rev-vdW-DF2 gives NH₂NH/Mo(321) a shortest bond from adsorbate N to surface Mo of 2.17 Å, a N-H bond length within the adsorbate of 1.03 Å and a N-N bond length within the adsorbate of 1.46 Å.